Relaxed structures from a DFT study of a Ga vacancy near the interface of Al2O3 on Ga-terminated GaAs(001)

They can include metastable forms and reference structures, such as a clean host or a free molecule. Learned potentials proposed many of the starting structures, and made any amorphous part.

A periodic cell (Al56As48Ga55H2O95, charge +1), relaxed in r2SCAN:
256
Lattice="11.3358 0 0 0 11.3358 0 -0.0466 0.1965 31.2178" pbc="T T T"
O 1.743 4.102 0.248
Ga 8.669 8.699 0.162
Ga 2.571 8.823 0.241
Ga 8.162 2.741 0.261
Ga 5.793 5.505 0.313
Ga 0.129 11.263 0.312
Ga 5.267 0.476 0.501
Ga 2.862 2.915 0.99
As 9.805 4.303 1.394
As 1.248 7.166 1.486
As 7.05 7.28 1.484
As 4.088 10.071 1.718
As 9.883 10.081 1.744
As 1.322 1.354 1.92
As 6.954 1.481 1.888
As 4.362 4.465 1.959
Ga 8.446 5.764 2.92
Ga 11.211 2.988 3.004
Ga 2.686 5.868 3.048
Ga 5.598 8.626 3.011
Ga 11.284 8.56 3.059
Ga 8.438 0.07 3.21
Ga 2.769 0.036 3.305
Ga 5.691 2.996 3.34
As 9.826 1.601 4.53
As 1.31 4.384 4.467
As 9.828 7.159 4.457
As 4.145 7.26 4.484
As 6.978 9.991 4.547
As 4.182 1.543 4.623
As 7.117 4.47 4.585
As 1.302 9.959 4.602
Ga 11.237 0.139 5.928
Ga 2.719 2.986 5.949
Ga 5.576 5.844 5.913
Ga 11.249 5.792 5.918
Ga 8.425 8.573 5.922
Ga 5.601 0.117 5.997
Ga 8.458 3.004 6.001
Ga 2.767 8.619 5.997
As 4.164 4.414 7.341
As 9.823 10.042 7.339
As 1.307 1.555 7.374
As 7.014 1.57 7.383
As 9.852 4.425 7.418
As 1.318 7.207 7.381
As 6.982 7.226 7.387
As 4.163 10.059 7.415
Ga 2.723 0.145 8.804
Ga 8.426 0.127 8.768
Ga 5.57 2.994 8.772
Ga 11.236 2.972 8.801
Ga 2.761 5.82 8.776
Ga 8.405 5.837 8.825
Ga 5.593 8.657 8.82
Ga 11.247 8.659 8.789
As 9.818 1.535 10.217
As 4.16 1.562 10.197
As 1.329 4.409 10.177
As 6.984 4.397 10.229
As 4.145 7.257 10.223
As 7.021 10.086 10.223
As 9.788 7.319 10.253
As 1.311 10.068 10.26
Ga 11.262 5.872 11.544
Ga 5.595 0.152 11.614
Ga 8.335 2.884 11.622
Ga 2.742 2.999 11.568
Ga 5.584 5.865 11.619
Ga 11.196 0.131 11.68
Ga 2.742 8.659 11.688
Ga 8.421 8.778 11.758
As 9.818 4.391 12.896
As 1.355 1.552 13.046
As 4.104 4.441 12.964
As 6.923 1.53 13.124
As 1.259 7.242 13.08
As 6.964 7.304 13.074
As 4.223 10.084 13.071
As 9.782 10.257 13.29
Ga 0.162 3.295 14.194
Ga 8.426 5.793 14.294
Ga 5.483 3.068 14.391
Ga 2.745 5.813 14.423
Ga 2.871 0.22 14.463
Ga 11.236 8.711 14.537
Ga 5.551 8.662 14.608
Ga 8.392 0.46 14.873
As 7.061 4.385 15.66
As 9.816 7.086 15.824
As 4.026 7.203 15.905
As 1.635 9.978 15.858
As 4.147 1.667 15.973
As 1.367 4.341 15.979
As 7.085 9.977 16.103
Ga 8.264 2.468 16.65
As 0.192 0.212 17.02
Ga 5.642 5.779 17.042
Ga 5.744 0.305 17.242
Ga 0.109 5.971 17.308
Ga 8.18 8.037 17.348
Ga 2.484 2.716 17.541
Ga 2.68 8.49 17.722
O 6.941 1.672 17.832
O 0.907 7.653 17.886
H 4.965 4.75 18.017
O 6.663 7.133 17.951
O 1.331 1.105 18.168
O 8.928 3.288 18.212
O 11.189 10.387 18.37
O 4.321 8.355 18.669
O 4.717 11.206 18.715
Al 11.116 8.65 18.81
O 11.259 5.037 18.885
O 9.436 7.99 18.851
O 2.838 3.836 18.971
O 2.301 9.907 19.257
Al 7.589 2.346 19.388
Al 10.055 3.763 19.577
Al 5.826 7.577 19.55
Al 1.161 11.227 19.638
Al 4.027 9.716 19.817
O 6.458 3.738 19.956
Al 5.221 0.761 20.119
Al 4.407 4.026 20.057
Al 1.383 4.718 20.103
O 4.918 6.005 20.206
O 6.94 0.687 20.272
O 9.1 2.303 20.349
O 0.361 3.101 20.29
O 1.881 6.574 20.258
O 7.346 6.859 20.389
O 6.074 9.267 20.425
Al 8.883 7.638 20.567
O -0.003 8.591 20.576
O 4.386 2.22 20.701
O 9.08 4.87 20.741
O 10.899 11.244 20.724
Al 7.269 5.132 20.762
O 1.881 0.859 21.007
Al 3.464 6.654 21.033
O 8.739 9.314 21.104
O 3.076 4.618 21.243
O 3.844 8.404 21.175
Al 7.338 10.454 21.19
O 4.291 10.994 21.201
Al 9.746 1.103 21.341
Al 0.572 7.037 21.4
O 0.333 5.233 21.622
Al 10.393 9.778 21.593
Al 0.918 2.196 21.656
Al 3.41 1.184 21.849
O 9.915 7.076 22.001
O 8.596 0.186 22.209
Al 10.005 5.197 22.334
Al 5.032 9.235 22.266
O 6.774 5.143 22.474
O 10.795 1.806 22.598
O 2.199 2.704 22.797
O 6.485 10.29 22.832
O 3.549 6.502 22.901
Al 2.999 4.462 23.015
O 1.057 7.636 23.008
O 6.059 7.828 23.021
O 6.688 2.055 23.246
O 9.036 3.802 23.247
Al 5.415 6.137 23.305
O 10.775 9.668 23.31
O 4.006 0.815 23.474
Al 7.245 3.743 23.479
O 4.652 4.333 23.595
O 3.739 9.363 23.613
Al 7.68 0.307 23.745
Al 10.657 7.563 23.829
Al 2.656 7.877 23.791
Al 9.861 2.423 23.981
O 10.636 5.767 23.987
Al 7.158 8.819 24.083
O 1.508 0.663 24.276
Al 5.361 1.575 24.286
O 2.047 4.408 24.541
O 8.269 10.15 24.549
Al 0.394 10.644 24.47
Al 3.096 10.858 24.472
Al 1.56 2.544 24.611
O 8.794 7.77 24.661
O 8.78 1.363 24.821
O 11.173 3.057 24.939
O 1.771 9.659 25.016
O 6.84 4.181 25.126
O 5.312 6.249 25.059
O 6.448 0.456 25.21
Al 5.025 4.42 25.394
Al 10.877 4.776 25.386
O 4.705 2.615 25.518
O 2.334 7.15 25.463
Al 9.498 9.35 25.499
O 11.031 8.13 25.562
O 6.125 8.926 25.613
O 10.62 10.747 25.821
O 4.004 11.365 25.948
Al 2.256 5.426 26.009
Al 1.345 8.431 26.234
O 9.4 5.108 26.315
Al 5.855 7.303 26.327
Al 7.811 1.122 26.415
O 2.045 2.283 26.373
Al 5.667 10.491 26.386
Al 8.968 7.066 26.5
Al 3.721 1.706 26.609
O 3.768 4.83 26.628
Al 7.614 4.542 26.695
O 0.634 5.205 26.721
O 7.343 6.475 26.8
O 7.937 2.758 27.024
O 8.878 8.879 27.085
Al 10.553 11.069 27.55
O 4.612 7.209 27.569
O 6.697 11.47 27.615
O 9.092 0.671 27.796
Al 0.874 2.281 27.773
O 6.057 4.502 27.778
O 2.097 8.991 27.755
O 4.844 9.81 27.863
O 0.714 0.535 28.016
O 10.684 3.145 27.983
O 9.95 6.891 27.994
Al 10.406 5.149 28.096
O 4.36 1.658 28.227
Al 4.51 5.512 28.243
Al 9.023 2.631 28.422
Al 3.753 8.507 28.398
O 11.015 9.676 28.502
O 8.632 4.492 28.734
Al 9.66 8.527 28.761
Al 4.83 11.289 28.786
Al 1.431 10.333 28.919
O 1.866 2.825 29.124
O 3.024 5.375 29.086
Al 7.694 11.442 29.224
Al 6.954 4.842 29.275
O 3.028 11.274 29.301
Al 3.142 1.705 29.542
O 0.098 5.33 29.582
O 5.681 6.015 29.713
O 8.431 9.83 29.707
Al 1.716 4.568 29.786
O 8.288 1.836 29.876
O 3.512 8.469 30.078
O 6.012 11.44 30.097
H 10.781 0.964 30.389
O 9.784 7.717 30.471
O 1.168 10.141 30.707
O 6.907 4.223 30.918
O 3.938 1.973 31.067
Ga 10.86 6.252 31.139

A periodic cell (Al56As48Ga55H2O95, charge +3), relaxed in r2SCAN:
256
Lattice="11.3358 0 0 0 11.3358 0 -0.0466 0.1965 31.2178" pbc="T T T"
Ga 8.664 8.684 0.117
Ga 8.165 2.724 0.226
Ga 2.576 8.809 0.208
O 1.727 4.083 0.265
Ga 5.796 5.478 0.281
Ga 0.129 11.236 0.286
Ga 5.273 0.45 0.476
Ga 2.854 2.883 0.979
As 9.806 4.278 1.369
As 1.245 7.145 1.459
As 7.048 7.251 1.464
As 4.084 10.044 1.705
As 9.879 10.042 1.719
As 1.315 1.316 1.91
As 6.958 1.458 1.866
As 4.364 4.431 1.937
Ga 8.431 5.72 2.898
Ga 11.191 2.945 2.986
Ga 2.67 5.824 3.015
Ga 11.266 8.514 3.039
Ga 5.585 8.576 2.989
Ga 8.427 0.02 3.179
Ga 5.677 2.946 3.323
Ga 2.757 11.325 3.299
As 1.289 4.341 4.44
As 9.803 7.114 4.439
As 9.802 1.544 4.507
As 4.12 7.209 4.46
As 6.957 9.946 4.52
As 4.158 1.504 4.613
As 7.092 4.422 4.572
As 1.268 9.916 4.586
Ga 11.193 0.08 5.945
Ga 11.217 5.729 5.91
Ga 5.536 5.781 5.918
Ga 8.385 8.513 5.923
Ga 5.573 0.048 5.988
Ga 2.683 2.937 5.954
Ga 8.421 2.921 5.986
Ga 2.728 8.548 5.981
As 9.759 9.982 7.345
As 1.264 1.507 7.37
As 6.966 1.507 7.372
As 9.817 4.34 7.38
As 4.113 4.362 7.352
As 1.276 7.142 7.363
As 6.93 7.167 7.381
As 4.109 9.995 7.377
Ga 2.678 0.067 8.803
Ga 5.518 2.911 8.795
Ga 11.195 2.916 8.834
Ga 8.357 5.721 8.798
Ga 2.7 5.753 8.823
Ga 5.498 8.575 8.827
Ga 11.188 8.572 8.797
Ga 8.345 11.386 8.807
As 4.094 1.48 10.201
As 9.764 1.467 10.21
As 6.92 4.329 10.22
As 1.263 4.361 10.228
As 9.748 7.16 10.201
As 1.264 9.985 10.229
As 6.876 10.014 10.225
As 4.051 7.209 10.265
Ga 8.312 2.848 11.634
Ga 2.679 2.898 11.614
Ga 5.499 5.77 11.646
Ga 8.276 8.542 11.607
Ga 11.209 5.815 11.682
Ga 5.436 11.386 11.715
Ga 11.174 11.389 11.66
Ga 2.625 8.6 11.777
As 9.799 4.275 12.95
As 4.034 4.356 12.987
As 9.698 9.945 12.984
As 1.268 1.493 13.058
As 6.871 1.459 13.088
As 6.838 7.236 13.082
As 1.177 7.243 13.235
As 4.008 10.03 13.249
Ga 8.346 5.699 14.238
Ga 5.401 2.936 14.414
Ga 8.295 11.291 14.446
Ga 11.2 2.929 14.463
Ga 2.703 5.735 14.526
Ga 2.692 0.292 14.683
Ga 5.385 8.548 14.708
Ga 10.955 8.69 14.681
As 6.949 4.344 15.62
As 9.924 1.249 15.74
As 9.684 6.944 15.841
As 1.317 4.243 15.937
As 4.095 1.698 16.079
As 3.871 7.171 16.055
As 7 9.92 16.062
As 0.345 10.739 16.205
Ga 8.294 2.78 16.88
Ga 5.56 5.76 17.093
Ga 5.822 0.389 17.243
Ga 0.11 5.898 17.264
Ga 8.097 7.988 17.328
Ga 2.359 2.729 17.697
O 0.84 7.633 17.844
O 7.029 1.75 17.875
O 6.624 7.085 17.982
O 0.052 10.308 17.952
H 5.029 4.669 18.107
O 1.487 1.277 18.288
O 8.796 3.673 18.374
Ga 2.509 8.079 18.635
Al 11.007 8.711 18.645
O 4.349 8.309 18.746
O 4.807 11.253 18.712
O 9.356 8.065 18.79
O -0.022 5.06 18.891
O 2.828 3.995 19.008
O 2.361 9.887 19.334
Al 7.574 2.433 19.497
Al 1.256 11.352 19.471
Al 10.073 3.867 19.644
Al 5.87 7.595 19.603
Al 4.188 9.792 19.814
Al 5.23 0.865 20.117
O 6.467 3.795 20.061
Al 4.426 4.122 20.071
Al 1.424 4.716 20.095
O 2.058 6.859 20.143
O 6.945 0.803 20.302
O 9.167 2.348 20.29
O 4.977 6.03 20.274
O 6.134 9.345 20.344
O 0.372 3.194 20.4
O 7.39 6.915 20.418
O -0.027 8.637 20.418
O 10.905 11.27 20.496
Al 8.919 7.714 20.559
O 4.356 2.305 20.685
O 9.133 4.955 20.805
Al 7.31 5.196 20.815
O 1.896 0.836 21.047
Al 3.565 6.705 21.14
O 8.776 9.391 21.052
O 3.963 8.459 21.215
Al 7.372 10.527 21.158
O 4.35 11.069 21.191
Al 9.813 1.124 21.254
O 3.054 4.778 21.27
Al 0.643 7.204 21.319
O 0.422 5.444 21.503
Al 10.443 9.856 21.49
Al 0.966 2.186 21.67
Al 3.428 1.218 21.852
O 9.969 7.19 22.003
O 8.651 0.242 22.152
Al 10.104 5.302 22.32
Al 5.094 9.294 22.331
O 6.846 5.21 22.526
O 10.839 1.753 22.573
O 2.245 2.755 22.787
O 6.541 10.351 22.801
O 1.139 7.749 22.934
Al 3.037 4.506 23.037
O 3.615 6.586 22.965
O 6.124 7.877 23.036
O 6.757 2.114 23.235
O 9.133 3.852 23.242
O 10.856 9.761 23.203
Al 5.48 6.185 23.35
O 4.058 0.876 23.473
Al 7.34 3.792 23.492
O 4.689 4.391 23.604
O 3.817 9.434 23.646
Al 7.741 0.338 23.708
Al 10.726 7.636 23.771
Al 2.699 7.975 23.813
Al 9.92 2.433 23.943
O 10.75 5.832 23.949
Al 7.24 8.826 24.1
O 1.568 0.712 24.277
Al 5.427 1.63 24.27
Al 0.44 10.695 24.416
O 2.073 4.451 24.539
O 8.341 10.177 24.506
Al 3.145 10.926 24.476
Al 1.613 2.581 24.613
O 8.832 7.793 24.656
O 8.832 1.391 24.797
O 11.225 3.084 24.901
O 1.817 9.691 24.968
O 6.896 4.22 25.126
O 5.376 6.286 25.095
O 6.502 0.482 25.185
Al 10.928 4.806 25.342
Al 5.081 4.459 25.413
O 4.77 2.656 25.518
O 2.355 7.197 25.456
O 11.078 8.198 25.501
Al 9.549 9.384 25.489
O 6.198 8.956 25.621
O 10.678 10.781 25.788
Al 2.289 5.473 25.999
O 4.051 11.411 25.955
Al 1.376 8.488 26.213
O 9.449 5.143 26.274
Al 7.852 1.152 26.386
O 2.096 2.326 26.372
Al 5.914 7.342 26.36
Al 5.708 10.522 26.364
Al 9.015 7.088 26.476
Al 3.776 1.756 26.607
O 3.791 4.866 26.628
Al 7.67 4.571 26.692
O 0.666 5.231 26.705
O 7.4 6.507 26.831
O 7.978 2.781 27.006
O 8.928 8.908 27.067
Al 10.594 11.097 27.519
O 4.643 7.231 27.576
O 6.718 11.507 27.603
O 2.134 9.032 27.733
O 9.123 0.682 27.774
Al 0.916 2.306 27.76
O 6.086 4.528 27.754
O 4.886 9.829 27.844
O 0.751 0.562 28.002
O 10.724 3.168 27.96
Al 10.473 5.174 28.049
O 10.026 6.92 27.955
O 4.398 1.693 28.232
Al 4.538 5.529 28.239
Al 9.063 2.655 28.399
Al 3.787 8.54 28.382
O 11.051 9.704 28.481
O 8.667 4.52 28.701
Al 9.706 8.545 28.729
Al 4.879 11.318 28.751
Al 1.467 10.361 28.893
O 1.888 2.827 29.134
O 3.092 5.343 29.14
Al 6.99 4.864 29.246
Al 7.73 11.455 29.194
O 3.069 11.282 29.284
Al 3.171 1.71 29.53
O 0.138 5.338 29.565
O 5.726 6.039 29.7
O 8.456 9.838 29.687
Al 1.748 4.563 29.799
O 8.325 1.847 29.853
O 3.531 8.459 30.062
O 6.043 11.446 30.084
H 10.767 0.952 30.387
O 9.793 7.71 30.442
O 1.191 10.145 30.685
O 6.922 4.215 30.886
O 3.941 1.951 31.076
Ga 10.862 6.245 31.099

A periodic cell (Al56As48Ga55H2O95, charge +4, net moment 1 μB), relaxed in r2SCAN:
256
Lattice="11.3358 0 0 0 11.3358 0 -0.0466 0.1965 31.2178" pbc="T T T"
Ga 8.658 8.692 0.116
Ga 8.16 2.726 0.219
Ga 2.576 8.813 0.205
O 1.721 4.078 0.282
Ga 5.794 5.487 0.274
Ga 0.126 11.238 0.283
Ga 5.272 0.452 0.474
Ga 2.853 2.878 0.987
As 9.803 4.283 1.371
As 1.243 7.151 1.465
As 7.046 7.259 1.469
As 4.083 10.047 1.711
As 9.877 10.048 1.724
As 1.304 1.315 1.925
As 6.957 1.463 1.869
As 4.361 4.447 1.941
Ga 8.433 5.732 2.894
Ga 11.189 2.962 2.986
Ga 2.663 5.833 3.016
Ga 11.261 8.521 3.039
Ga 5.587 8.583 2.991
Ga 8.427 0.029 3.18
Ga 5.674 2.952 3.317
Ga 2.761 11.332 3.303
As 1.29 4.349 4.445
As 9.805 7.121 4.443
As 9.809 1.549 4.51
As 4.128 7.21 4.464
As 6.961 9.952 4.524
As 4.163 1.51 4.617
As 7.095 4.43 4.568
As 1.27 9.919 4.589
Ga 11.197 0.089 5.943
Ga 11.219 5.74 5.909
Ga 5.54 5.786 5.916
Ga 8.39 8.52 5.921
Ga 5.579 0.055 5.987
Ga 2.685 2.946 5.951
Ga 8.422 2.93 5.98
Ga 2.732 8.553 5.978
As 4.124 4.363 7.349
As 9.771 9.985 7.342
As 1.275 1.51 7.367
As 6.978 1.512 7.369
As 9.824 4.344 7.376
As 1.286 7.144 7.361
As 6.941 7.169 7.377
As 4.119 9.998 7.375
Ga 2.684 0.071 8.796
Ga 8.357 0.058 8.798
Ga 5.526 2.916 8.787
Ga 11.202 2.919 8.824
Ga 8.364 5.726 8.792
Ga 2.711 5.757 8.815
Ga 5.507 8.577 8.818
Ga 11.201 8.579 8.79
As 4.112 1.48 10.19
As 9.78 1.467 10.203
As 6.936 4.326 10.213
As 1.277 4.359 10.217
As 9.767 7.158 10.188
As 1.278 9.986 10.222
As 6.894 10.015 10.211
As 4.065 7.21 10.256
Ga 8.326 2.85 11.629
Ga 2.688 2.893 11.602
Ga 5.511 5.771 11.632
Ga 8.298 8.547 11.589
Ga 11.223 5.815 11.672
Ga 5.452 11.387 11.701
Ga 11.186 11.389 11.654
Ga 2.638 8.602 11.768
As 9.822 4.269 12.942
As 1.285 1.487 13.05
As 4.054 4.349 12.97
As 9.716 9.942 12.976
As 6.892 1.454 13.076
As 6.87 7.228 13.056
As 1.19 7.243 13.222
As 4.03 10.031 13.229
Ga 8.369 5.698 14.23
Ga 5.416 2.932 14.404
Ga 8.314 11.29 14.444
Ga 11.22 2.925 14.462
Ga 2.717 5.731 14.507
Ga 2.715 0.288 14.673
Ga 5.419 8.55 14.674
Ga 10.968 8.688 14.678
As 6.972 4.337 15.604
As 9.943 1.246 15.735
As 9.698 6.944 15.841
As 1.335 4.247 15.932
As 3.92 7.169 16
As 7.012 9.92 16.05
As 4.105 1.701 16.069
As 0.361 10.731 16.206
Ga 8.314 2.778 16.876
Ga 5.572 5.755 17.076
Ga 5.836 0.392 17.241
Ga 0.128 5.9 17.274
Ga 8.096 7.984 17.332
Ga 2.36 2.725 17.709
O 7.044 1.75 17.862
O 0.853 7.636 17.858
O 0.052 10.297 17.944
O 6.617 7.085 17.971
H 5.027 4.661 18.07
O 1.491 1.269 18.286
O 8.803 3.678 18.367
Al 11 8.707 18.649
Ga 2.477 8.102 18.717
O 4.318 8.302 18.72
O 4.802 11.273 18.7
O 9.352 8.053 18.789
O -0.013 5.058 18.895
O 2.83 3.993 19.012
O 2.366 9.903 19.366
Al 7.574 2.432 19.491
Al 1.258 11.361 19.492
Al 10.072 3.868 19.646
Al 5.855 7.594 19.592
Al 4.22 9.798 19.798
Al 5.228 0.874 20.115
O 6.46 3.792 20.051
Al 4.421 4.119 20.082
Al 1.421 4.706 20.11
O 2.049 6.868 20.177
O 6.943 0.809 20.291
O 9.165 2.348 20.285
O 4.962 6.016 20.257
O 6.15 9.359 20.263
O 0.372 3.186 20.402
O 7.372 6.913 20.416
O -0.03 8.635 20.42
O 10.903 11.269 20.496
Al 8.905 7.706 20.56
O 4.35 2.306 20.694
O 9.124 4.956 20.803
Al 7.299 5.193 20.812
O 8.77 9.385 21.047
O 1.893 0.839 21.058
Al 7.364 10.52 21.136
Al 3.568 6.698 21.15
O 4.012 8.446 21.195
O 4.357 11.067 21.184
Al 9.807 1.123 21.253
O 3.045 4.775 21.278
Al 0.619 7.197 21.339
O 0.411 5.433 21.512
Al 10.434 9.855 21.493
Al 0.959 2.186 21.684
Al 3.429 1.209 21.855
O 9.963 7.185 22.003
O 8.642 0.237 22.143
Al 10.09 5.294 22.326
Al 5.077 9.291 22.36
O 6.83 5.204 22.523
O 10.828 1.751 22.577
O 2.234 2.756 22.801
O 6.53 10.343 22.781
Al 3.022 4.5 23.046
O 3.606 6.593 22.97
O 1.123 7.743 22.95
O 6.115 7.873 23.044
O 6.743 2.108 23.233
O 9.12 3.847 23.24
O 10.845 9.759 23.207
Al 5.471 6.181 23.359
O 4.049 0.865 23.477
Al 7.326 3.786 23.489
O 4.674 4.394 23.609
O 3.792 9.43 23.647
Al 7.731 0.333 23.699
Al 10.711 7.631 23.783
Al 2.679 7.968 23.829
Al 9.909 2.431 23.946
O 10.734 5.827 23.956
Al 7.238 8.814 24.104
O 1.556 0.711 24.286
Al 5.417 1.624 24.272
Al 0.427 10.693 24.42
O 2.059 4.453 24.549
O 8.33 10.172 24.501
Al 3.128 10.926 24.485
Al 1.601 2.579 24.622
O 8.825 7.79 24.659
O 8.818 1.387 24.795
O 11.213 3.081 24.908
O 1.802 9.689 24.981
O 6.884 4.217 25.124
O 5.364 6.282 25.104
O 6.492 0.475 25.183
Al 10.922 4.803 25.349
Al 5.068 4.456 25.417
O 4.759 2.652 25.518
O 2.343 7.195 25.471
O 11.064 8.194 25.514
Al 9.537 9.385 25.493
O 6.19 8.951 25.622
O 10.664 10.781 25.792
Al 2.281 5.471 26.008
O 4.041 11.408 25.961
Al 1.362 8.487 26.226
O 9.443 5.142 26.282
Al 7.842 1.155 26.383
O 2.088 2.326 26.38
Al 5.905 7.339 26.366
Al 5.7 10.518 26.363
Al 9.011 7.085 26.482
Al 3.768 1.755 26.611
O 3.782 4.861 26.641
Al 7.66 4.571 26.685
O 0.658 5.229 26.716
O 7.394 6.504 26.832
O 7.975 2.784 27.007
O 8.917 8.906 27.071
Al 10.585 11.098 27.522
O 6.706 0.175 27.605
O 4.634 7.226 27.582
O 2.128 9.03 27.745
O 9.112 0.681 27.779
Al 0.911 2.306 27.767
O 6.086 4.526 27.762
O 4.883 9.827 27.848
O 0.744 0.561 28.008
O 10.72 3.167 27.968
O 10.018 6.919 27.965
Al 10.47 5.171 28.054
O 4.391 1.696 28.236
Al 4.54 5.524 28.246
Al 9.059 2.658 28.401
Al 3.784 8.54 28.387
O 11.044 9.705 28.485
O 8.673 4.517 28.718
Al 9.699 8.546 28.729
Al 4.88 11.321 28.747
Al 1.462 10.364 28.893
O 1.878 2.822 29.149
Al 6.996 4.87 29.247
O 3.117 5.32 29.18
Al 7.726 11.458 29.19
O 3.068 11.281 29.29
Al 3.168 1.709 29.533
O 0.143 5.34 29.571
O 5.742 6.056 29.699
O 8.451 9.841 29.69
Al 1.749 4.556 29.808
O 8.322 1.848 29.857
O 3.534 8.451 30.071
O 6.039 11.45 30.087
H 10.768 0.963 30.392
O 9.791 7.716 30.449
O 1.189 10.147 30.69
O 6.916 4.219 30.891
O 3.931 1.951 31.088
Ga 10.857 6.254 31.092
